Ca3Cu2O4Cl2 [I4/mmm], uniaxial [001] strain of -2.4%; r2SCAN; strain averaged over the two transverse directions 0.263 %
CeAuSn [P63mc], +2% uniaxial strain along [0001]; PBEsol; strain averaged over the two transverse directions -0.481 %
W6PdZn [P4/mmm], uniaxial [110] strain of -0.8%; PBE; strain averaged over the two transverse directions 0.315 %
Sc2InAl2N5 [I4/mmm], uniaxial [001] strain of -1%; PBEsol; strain averaged over the two transverse directions 0.271 %
LaIr3Ge2 [P6/mmm], uniaxial [1-100] strain of -1.5%; PBEsol; strain averaged over the two transverse directions 0.358 %
beta-Ge3N4 [P63/m], -1.6% uniaxial strain along [0001]; PBE; strain averaged over the two transverse directions 0.318 %
BaCuF4 [Cmc21], uniaxial [100] strain of +1%; PBEsol (remark: doubtful); strain averaged over the two transverse directions -0.456 %
Nb2CN [P4/nmm], uniaxial [001] strain of -0.8%; r2SCAN; strain averaged over the two transverse directions 0.128 %
HfNb4N5 [I4/mmm], uniaxial [001] strain of -0.75%; PBE; strain averaged over the two transverse directions 0.112 %
WCo3PtNi3 [P-4m2], uniaxial [110] strain of -1%; r2SCAN; strain averaged over the two transverse directions 0.258 %
Sr3MgNb2O9 [P-3m1], uniaxial [11-20] strain of +1%; PBE; strain averaged over the two transverse directions -0.244 %
Cu2InGaO4 [P-3m1], uniaxial [0001] strain of -2%; PBEsol; strain averaged over the two transverse directions 0.863 %